r²SCAN on r²SCAN+rVV10 geometries gives a Cl atom (in Cl2HOZr; bonded to Zr; one of 2 alike) of the adsorbed product of the step O-ZrCl3* + H2O → O-ZrCl2(OH)* + HCl (earlier: ZrCl4 binds at O-H and loses Cl as HCl) on α-cristobalite SiO2(101) with 4.9 single silanols per nm² (coverage 0.61 per nm²) (remark: the product may have lower forms) a Bader atomic charge q(Cl) in the electronic ground state of -0.63 e, a Q_Bader of Cl (final state, incl. core-hole charge) of 0.10 e, a change in adsorbate Bader electron population from the ground state to the core-hole state (overestimates electron transfer) of 0.15 and a range (max − min) of Cl 2p3/2 shifts over like atoms in the initial-state approximation of 0.24 eV.
r²SCAN on r²SCAN+rVV10 geometries predicts that a Cl atom (bonded to 3 Mo of the surface) of the adsorbed product of the step TaCl5 → TaCl4* + Cl* on bare Mo(110) slab (coverage 0.89 per nm²) (remark: the product may have lower forms) has a Bader atomic charge q(Cl) in the electronic ground state of -0.64 e, a Q_Bader of Cl (final state, incl. core-hole charge) of -0.11 e and a change in adsorbate Bader electron population from the ground state to the core-hole state (overestimates electron transfer) of 0.55.
r²SCAN on r²SCAN+rVV10 geometries gives a Cl atom (in ClOS; bonded to S) of reacted SOCl2 (split into ClOS (on Si) and Cl (on Si)) on dimerized Si(100) (2×1) with a monolayer of H, one on each dimer atom (coverage 0.85 per nm²) (remark: other products may be lower; less sure, as electrons probably drifted into a level that the hole pulls down) a Q_Bader of Cl (final state, incl. core-hole charge) of 0.22 e and a change in adsorbate Bader electron population from the ground state to the core-hole state (overestimates electron transfer) of 0.21.